LC-ωPBE-D3(BJ)/SMD//B3LYP-D4 gives aqueous Si-O scission with NH$_3$ as the etching species (Si(OSiH$_3$)$_2$F-OSiH$_3$ cluster for SiO$_2$) (associative attack at 1 molar etchant, with 3 more water molecules included explicitly) (remark: this method missed its lab check; the change with temperature is unreliable) a log10 k (Eyring, per bond, k in s⁻¹, 80 °C, 1 M etchant) of -0.1.